DFT results

## Hf5Sn2Te4S8 (C2/m)
r2SCAN+rVV10 results
density: 6.06 g/cm³
energy above competing phases: 46 meV/atom
cohesive energy: 5.26 eV/atom